compound & symmetry & case & theory & remark & result & expt. \\
\hline
the reaction IrHCl2* → IrCl2* + H* on Ir(111) & - & - & optB88-vdW//rev-vdW-DF2 & this method puts whole depositions too far uphill; a bond is so stretched that an adsorbate may be little more than its pieces & reaction energy (each species adsorbed separately) 0.10 eV & - \\
tetragonal zirconia & P4_2/nmc & tetragonal structure, in shear on (010) along [001], other stresses relaxed & PBEsol & - & true shear stress (at 1.4% shear strain) 0.43 GPa; true shear stress (at 2.4% shear strain) 0.71 GPa; true shear stress (at 3% shear strain) 0.85 GPa; true shear stress (at 3.5% shear strain) 0.91 GPa; true shear stress (at 4.4% shear strain) 1.03 GPa; true shear stress (at 5.2% shear strain) 1.05 GPa & - \\
the reaction CH3C(O)CHC(CH2)O* → CH3CCHC(CH2)O* + O* on Co/Si-terminated CoSi(100) precovered with 15.4 Si per nm² & - & 1.17 nm² cell & RPBE//rev-vdW-DF2 & the surface itself rearranges; the layer rearranges into a higher form than its reference, and a lower one may exist & reverse activation barrier from the separately adsorbed products 1.87 eV; energy of the transition state less that on the clean surface, both relative to the gas -0.78 eV & - \\
zinc blende gallium arsenide & - & O at the As position (OAs), neutral charge state, spin S = 1/2, off-site relaxation of oxygen & HSE06 (partly with r2SCAN force constants) + T-matrix and Boltzmann transport & the same calculation in r2SCAN missed its lab check; leaves out scattering by the defect's spin or reorientation & lattice thermal conductivity at 300 K (1e17 defects/cm³) 46.1 W/(m K); lattice thermal conductivity at 300 K (1e18 defects/cm³) 45.2 W/(m K); lattice thermal conductivity at 300 K (1e19 defects/cm³) 38.9 W/(m K); lattice thermal conductivity at 300 K (1e20 defects/cm³) 22.1 W/(m K); lattice thermal conductivity at 300 K (1e21 defects/cm³) 8.31 W/(m K) & - \\
intermediate in the gas-phase exchange of ligands between MoOCl3 and AlI3 to give MoOCl2I and AlClI2 & - & doublet, with both the old and the new bonds & PW6B95-D3(BJ)//ωB97X-D3(BJ) & not checked against measurements & enthalpy at 298 K relative to the separated reactants -120.7 kJ/mol & - \\
cubic tin monophosphide & - & - & PBEsol & - & lattice constant a 5.514 Å & a = 5.536 Å (NaCl type, high-pressure phase quenched to ambient, powder X-ray diffraction) \\
gaseous HfH & - & name: hafnium monohydride & ωB97M-V//ωB97X-D3(BJ) & not checked against measurements & vertical electron affinity 0.21 eV; adiabatic electron affinity 0.22 eV; anion vertical detachment energy 0.34 eV & - \\
gaseous Ru(PH3) & - & name: (phosphine)ruthenium & r2SCAN-D4//ωB97X-D3(BJ) & not checked against measurements; a species has a lower, rearranged form; a ground state's spin is unsure & adiabatic electron affinity 0.99 eV & - \\
two-atom system of uncharged Zr and Pt in free space & - & zero of energy at infinitely separated atoms, lowest electronic state obtained & scalar-relativistic MP2 & not checked against measurements; lacks spin-orbit coupling, which matters here & interaction energy (1.1 Å apart) 144.3 eV; interaction energy (1.2 Å apart) 87.52 eV; interaction energy (1.3 Å apart) 52.29 eV; interaction energy (1.4 Å apart) 30.03 eV; interaction energy (1.5 Å apart) 15.99 eV & - \\
the reaction cyclo[CH(SiCl2)CHCHCHCH]* → (Cp)* + SiCl2* on Si-terminated ZrSi2(021) (axes c < a < b) & - & - & harmonic transition-state theory on r2SCAN+rVV10//rev-vdW-DF2 & the same calculation in rev-vdW-DF2 missed its lab check on barriers & log10 of the forward rate constant in s⁻¹ (200 °C) 5.4; log10 of the forward rate constant in s⁻¹ (300 °C) 6.8; log10 of the forward rate constant in s⁻¹ (400 °C) 7.7; log10 of the backward rate constant in s⁻¹ (300 °C, per site at unit coverages) 2.8 & - \\
amorphous TiO2 with 4.1 OH per nm² & - & reaction O-H* + MoCl5 → O-MoCl4* + HCl at a full inhibitor layer of butanethiol (bound by BuSH + OH* → C4H9S* + H2O; 2.7 per nm²), less one molecule per cell,, 1.46 nm² cell & r2SCAN+rVV10 & not checked against measurements; from a constrained structure, not a true saddle; one patch of a glass that a learned potential made; the true top may be higher & transition-state energy (relative to the separated reactants) -0.43 eV; activation barrier (from the adsorbed state) 1.39 eV; shift of the transition-state energy by the inhibitor (inhibited less uninhibited surface, each at its best site) 0.55 eV & - \\
amorphous InGaZnO4 with 6.9 OH per nm² & - & reaction O-AlMe2* + H2O → O-AlMe(OH)* + CH4 (co-reactant's ligand exchange; following O-H* + AlMe3 → O-AlMe2* + CH4; the grafted Al is bonded to one O and one OH of the surface), 1.16 nm² cell & r2SCAN+rVV10 & one patch of a glass that a learned potential made; other bonds change too & length of the new Al-O bond in the product 1.74 Å; length of the new H-O bond in the product 0.97 Å & - \\
gaseous GaMeEt⁻ & - & singlet, anion of: ethyl(methyl)gallium & ωB97X-D3(BJ) & - & zero-point energy 2.637 eV & - \\
interstitial H inside the layer in free-standing monolayer 2H-MoSe2 & - & - & HSE06 & not checked against measurements & formation energy when neutral (from H2 gas) 1.29 eV & - \\
H3PO4-assisted hydrolysis of the Si–N bond in the silicon nitride cluster model Si(NHSiH3)3-NH2 in aqueous solution & - & associative attack at 1 molar etchant, with 3 more water molecules included explicitly & ωB97M-V/C-PCM//B3LYP-D4 & this method missed its lab check; ωB97M-V's Si-N barriers are far below those from measured etch rates & Gibbs energy barrier at 25 °C (largest rise from the reactants or any minimum reached first) 41.1 kJ/mol; log10 of the Eyring rate per bond in s⁻¹ (25 °C, 1 mol/L of etchant) 5.6 & - \\
amorphous In-Ga-Zn oxide (In:Ga:Zn = 5:1:6) & - & Zn atom (bonded to 4 O; 3.08 Å from the defect) at interstitial H (charge -1; as a hydroxyl; nearest metals Zn at 2.4 Å, In at 2.6 Å, In at 2.8 Å, In at 2.9 Å and In at 3.1 Å) & r2SCAN & such values missed their lab check; a learned potential made the glass; metals trap two of the electrons, and in HSE06 such forms are almost never as stable as charge +1; includes a lasting rearrangement of the glass & quadrupole coupling C_Q of ⁶⁷Zn -14.0 MHz; field-gradient asymmetry η 0.22 & - \\